Simulation summary

Na2CaUCl8 (space group P2/m)
functional: r²SCAN+U
volume: 28.6 Å³/atom

Ca4TlPbN2 (space group Amm2)
functional: r²SCAN
interband ε2 (3 eV): 11
interband ε2 (5 eV): 4.4

Y2Sc2Sn2O (space group I4/mmm)
functional: r²SCAN
states at the Fermi level: 0.51 per eV per atom

Sc4NbRh5 (space group P4/mmm)
functional: r²SCAN
field gradient Vzz (Nb): 1.11 ×10²¹ V/m²
field gradient's asymmetry (Nb): 0.00
quadrupole coupling size (Nb): 8.60 MHz
highest NQR line (Nb): 1.43 MHz

YPd2B (space group P6_222)
functional: r²SCAN
colour CIELAB (L*): 75
colour CIELAB (a*): 1
colour CIELAB (b*): 3
colour CIELAB (C*): 3

ZnS2O6Cl2 (space group P-3)
functional: r²SCAN+rVV10
gap slope with pressure: 89.3 meV/GPa
calculated gap slope with log volume: -1.11 eV
hydrostatic bulk modulus: 12.4 GPa

Na6Ca3U2O12 (space group C2)
functional: r²SCAN
calculated least direct gap with spin-orbit coupling: 1.93 eV

C22H19CuN3O5S (space group P1)
functional: r²SCAN+rVV10
mean Bader charge (N): -1.38 e
mean Bader charge (H): 0.11 e
mean Bader charge (Cu): 1.13 e
mean Bader charge (C): 0.19 e
mean Bader charge (O): -1.29 e
mean Bader charge (S): 3.21 e

Pd4Ag4Au (space group I4/mmm)
functional: r²SCAN
interband ε2 (3 eV): 9.9
interband ε2 (5 eV): 4.7

Ba2PdCu3 (space group Fmmm)
functional: r²SCAN
states at the Fermi level per eV per atom of its element (Ba 5d): 0.49
states at the Fermi level per eV per atom of its element (Pd 4d): 0.16
states at the Fermi level per eV per atom of its element (Cu 3d): 0.080

PbGa2O4 (space group Ama2)
functional: HSE06
calculated least direct gap: 4.80 eV
calculated band gap with spin-orbit coupling: 4.54 eV
calculated least direct gap with spin-orbit coupling: 4.62 eV

Y6As3PS2 (space group C2/m)
functional: r²SCAN
width of hyperbolic range: 0.00 eV
mean interband ε2 from 800 to 2500 nm: 0.95

BaSc2Bi2S (space group P4/mmm)
functional: HSE06
calculated band gap: 0.00 eV

KRaBiTeO6 (space group P4/nmm)
functional: HSE06
calculated least direct gap: 3.77 eV
calculated band gap with spin-orbit coupling: 2.29 eV
calculated least direct gap with spin-orbit coupling: 2.87 eV

Nb2FeNiSn2 (space group I-42d)
functional: r²SCAN
electrons per atom (filled shells, Nb 4d): 4.3
band centre from the valence band top (filled shells, Nb 4d): -2.04 eV
electrons per atom (filled shells, Fe 3d): 7.0
band centre from the valence band top (filled shells, Fe 3d): -1.27 eV
electrons per atom (filled shells, Ni 3d): 8.8
band centre from the valence band top (filled shells, Ni 3d): -2.37 eV

Mn4Ni15Sb (space group P4/mmm)
functional: r²SCAN
volume: 11.5 Å³/atom

Mg3NpO6 (space group R-3)
functional: r²SCAN
volume: 11.9 Å³/atom

TiBiSb (space group Ima2)
functional: r²SCAN
mean Bader basin volume (Ti): 12.5 Å³
mean Bader basin volume (Bi): 28.1 Å³
mean Bader basin volume (Sb): 28.3 Å³

Na2OsF6 (space group P-31m)
functional: r²SCAN
formation energy: -2.43 eV/atom

Ba4HfS6 (space group R-3c)
functional: r²SCAN+rVV10
hole mass (in the ab plane): 2.5 m_e
hole mass (along c): 2.8 m_e

Nb2Ni3Pt3 (space group R32)
functional: r²SCAN
plasma frequency: 2.94 eV
rms Fermi velocity: 2.72 ×10⁵ m/s
resistivity times mean free path: 17.6 ×10⁻¹⁶ Ω m²
lowest plasma frequency: 2.87 eV
highest plasma frequency: 3.08 eV
resistivity times mean free path along best axis: 15.5 ×10⁻¹⁶ Ω m²

Na5Os3O12 (space group P31m)
functional: r²SCAN
site moments (Os): 0.11 μB

Sr2YNbO6 (space group Fm-3m)
functional: r²SCAN
electron density of states mass: 2.9 m_e
effective density of conduction states at 300 K: 1.3e+20 per cm³
distance to the next conduction band: 0.00 eV
hole mass: 2.1 m_e
hole density of states mass: 6.2 m_e
effective density of valence states at 300 K: 3.9e+20 per cm³

WPd9Cu2 (space group P4/mmm)
functional: r²SCAN
states at the Fermi level: 0.87 per eV per atom

CaGaAs (space group Pnma)
functional: r²SCAN
mean Bader charge (Ca): 1.44 e
mean Bader charge (Ga): 0.06 e
mean Bader charge (As): -1.50 e

Li4(OH)3Br (space group P2_1/m)
functional: r²SCAN
electron effective mass: 0.56 m_e

C6H11N2O4P (space group P-1)
functional: r²SCAN+rVV10
elastic constant (C24): -0.3 GPa
elastic constant (C25): 1.9 GPa
elastic constant (C26): -3.5 GPa
elastic constant (C34): -1.6 GPa
elastic constant (C35): 6.0 GPa
elastic constant (C36): -2.0 GPa

RbAlBP2O8(OH) (space group P21/c)
functional: r²SCAN
hole mass (along c): 2.2 m_e

Ac2TiP2N6 (space group R-3m)
functional: r²SCAN
distance to the next valence band: 0.66 eV

La5MgSn3 (space group P6_3/mcm)
functional: r²SCAN
net spin moment (with spin-orbit coupling): 2.87 μB per formula unit

KCe2Cl4F3 (space group Cmmm)
functional: r²SCAN+U shifted to the HSE06 gap
refractive index at 589 nm (along a): 1.63
refractive index at 589 nm (along b): 1.58
refractive index at 589 nm (along c): 1.52

V3Ga (space group P4/mmm)
functional: r²SCAN
interband ε2 (3 eV): 19
interband ε2 (5 eV): 8.5